With DFT (r2SCAN), we obtain for CePd2Ge (space group Pnma) an electron occupation of the 5d subshell per cerium atom of 2.0, a Ce 5d-band center vs. E_F (occupied states) of -2.80 eV, an electron occupation of the 4f subshell per cerium atom of 1.2, a Ce 4f-band center vs. E_F (occupied states) of -0.32 eV, an electron occupation of the 4d subshell per palladium atom of 9.2 and a Pd 4d-band center vs. E_F (occupied states) of -3.46 eV.